DFT results

We ran revPBE+D3(BJ) on a neutral Ga-on-Se antisite (GaSe) in a sheet of gallium monoselenide (supercell size: 36 atoms) (remark: doubtful) and found that its M_tot per cell is 0.998 μB. We ran PBE+D3(BJ) on As on the S site (AsS) (site 2 of 3) in ordered SnS₁.₅Se₀.₅ [P3m1] (doped at 1 in 12, biaxially strained by +1% in the (0001) plane) (remark: doubtful) and found that its M_tot per cell is 0.100 μB and its highest spin moment of any atom is 0.015 μB. When Nb on the Ti site (NbTi) in titanium(IV) oxide [Pnma] (site fraction 1/8) is calculated with DFT-PBEsol (remark: doubtful), the M_tot per cell is 0.101 μB and the highest spin moment of any atom is 0.012 μB. We ran RPBE on Sn on the Ti site (SnTi) in a sheet of ordered TiCl₁.₅Br₁.₅ (site fraction 1/8) and found that its M_tot per cell is 5.998 μB and its highest spin moment of any atom is 0.780 μB.